Calculated properties

With r2SCAN, we obtain for Hf$_{3}$TaAl$_{2}$C$_{2}$ [P-6m2, No. 187] a theoretical electronic band gap of 0.00 eV.

With LDA, we obtain for C$_{7}$H$_{8}$N$_{4}$Te [P2$_{1}$, No. 4] a theoretical electronic band gap of 1.60 eV.